Computed values

When the reaction [C2H3O2]* + Ru(chd)(CO)3 → [C2H3O2]Ru(chd)(CO)2* + CO (Ru(chd)(CO)3 = tricarbonyl(1,3-cyclohexadiene)ruthenium) at a full inhibitor layer of acetic acid (bound by AcOH + OH* → C2H3O2* + H2O; 3.4 per nm²), less one molecule per cell, on amorphous SiO2 surface with an OH density of 4.1 nm⁻² (1.45 nm² surface unit cell, gas-phase pressure of 10 Pa) is calculated with transition-state theory on ωB97M-V//r²SCAN+rVV10 (remark: not checked against measurements; from a constrained structure, not a true saddle; one patch of a glass that a learned potential made; the slab has a lower form; with estimated vibrations), the log10 of the net turnover frequency in s⁻¹ at 150 °C, neglecting competing reactions is -11.9, the log10 of the net turnover frequency in s⁻¹ at 250 °C, neglecting competing reactions is -9.6 and the log10 of the net turnover frequency in s⁻¹ at 350 °C, neglecting competing reactions is -8.0.